First-principles data

Ag3O in P-31m / r²SCAN / formation energy -0.13 eV/atom